Task: estimate the PBEsol result for the (001) surface plane of In2Ag2Au3 in P-1 (19.8 Å film).
Answer: E_vac − EF 4.11 eV

Q: What does rMS-RPBEl give for the (110) surface plane of Ge2C in I41/amd (7.4 Å film)?
A: The E_vac − EF is 4.97 eV.